Q: What does PET-MAD-S 1.6 (machine-learned potential) give for Y2Ga6As3N5 (Amm2, no. 38) (remark: doubtful: the cell and its end members may not have kept one structure)?
A: The mixing enthalpy with respect to Pmm2 YGa3N4 and Pmm2 YGa3As4 is 126.9 meV/atom.